Simulation summary

rev-vdW-DF2 run on α-SiO2(0001) (quartz) bearing 9.7 geminal Si-OH groups per nm², ordered monolayer of the aminosilane C15H35NOSi (O-H* + R-SiMe2(NMe2) → O-SiMe2R* + HNMe2, R = 11-hydroxyundecyl), grafting density 2.44 molecules/nm², 2 per simulation cell (remark: this kind of calculation missed its lab check; such tilts were far too large) finished: mean tilt of the tails from the surface normal = 60 degrees
rev-vdW-DF2 run on EtCp-covered Ru(0001) surface (1.9 ligands/nm²) with one N adatom added, 1.59 nm² surface supercell finished: net Bader charge on the adsorbate = -0.90 e, work function change on adsorption = 0.07 eV, highest harmonic wavenumber of the adsorbate = 539 cm-1